Simulation summary

Li2UCl6 (P-31c) by r2SCAN+rVV10 shifted to the HSE06 gap => n∞ 1.75, high-frequency dielectric constant 3.06, index of refraction at 589 nm 1.77, static electronic birefringence 0.051, birefringence at 589 nm 0.055, Abbe's number 40